{"compound": "In2Ga2Se3Te", "space_group": "P3m1", "method": "PBE+D3", "remark": "doubtful: it includes the strain energy of another functional's geometry", "formation energy [eV/atom]": -0.48}
{"compound": "Ga4PAsSb2", "space_group": "P3m1", "system": "on the lattice of In4PAsSb2", "method": "PBEsol", "mean distance to the nearest neighbour [Å]": 2.647, "mean distance from the Ga site to its 4 nearest neighbours [Å]": 2.711}
{"compound": "Mn₃Ga", "space_group": "Pm", "system": "+0.75% biaxial strain parallel to (001)", "method": "r²SCAN", "net magnetic moment [μB/atom]": 0.00, "measured": "unstrained Mn3Ga (D022, I4/mmm): saturation moment per atom 0.26 μB"}
{"compound": "YScIn₂N₄", "space_group": "Pmm2", "system": "+1.6% [100] uniaxial strain, lateral dimensions fixed", "method": "mBJ", "mean electron effective mass [m_e]": 0.26}